r²SCAN predicts that a dilute Co solute in Ni7PdSi8 (space group P-1) has a dissolution energy of cobalt of -1.13 eV, an enthalpy of solution of Co at saturation of 0.14 eV and a volume change per Co solute atom of -7.0 Å^3. r²SCAN gives Co at infinite dilution in C₃TaTi₂ (space group Pnma, No. 62) a dissolution energy of cobalt of 2.56 eV, an enthalpy of solution of Co at saturation of 2.56 eV and a volume change per Co solute atom of -2.9 Å^3.